## gaseous BCpMe2, name: (cyclopentadienyl)dimethylborane
ωB97M-V without VV10//ωB97X-D3(BJ) results
remark: not checked against measurements
average static electronic dipole polarizability: 14.3 Å³

## gaseous SbH2(NiPr2), name: (diisopropylamido)dihydridoantimony
ωB97M-V without VV10//ωB97X-D3(BJ) results
remark: not checked against measurements
average static electronic dipole polarizability: 18.7 Å³

## gaseous Co(EtCp)F, name: (ethylcyclopentadienyl)fluorocobalt
ωB97M-V without VV10//ωB97X-D3(BJ) results
remark: not checked against measurements
average static electronic dipole polarizability: 14.8 Å³

## gaseous BMe2(OPh), name: dimethyl(phenoxy)borane
ωB97M-V without VV10//ωB97X-D3(BJ) results
remark: not checked against measurements
average static electronic dipole polarizability: 16.6 Å³

## gaseous CrCp(NH2), name: amido(cyclopentadienyl)chromium
ωB97M-V without VV10//ωB97X-D3(BJ) results
remark: not checked against measurements
average static electronic dipole polarizability: 14.0 Å³

## gaseous PCl2(NiPr2), name: dichloro(diisopropylamino)phosphine
ωB97M-V without VV10//ωB97X-D3(BJ) results
remark: not checked against measurements
average static electronic dipole polarizability: 20.2 Å³

## gaseous Mg(NH2)(NHtBu), name: amido(tert-butylamido)magnesium
ωB97M-V without VV10//ωB97X-D3(BJ) results
remark: not checked against measurements
average static electronic dipole polarizability: 14.0 Å³

## gaseous VCl3(NiPr2), name: trichloro(diisopropylamido)vanadium
ωB97M-V without VV10//ωB97X-D3(BJ) results
remark: not checked against measurements
average static electronic dipole polarizability: 24.5 Å³